First-principles data

rhombohedral Zn₂ZrTiO₆ (space group No. 146) by optB86b-vdW+U => calculated E_gap 3.48 eV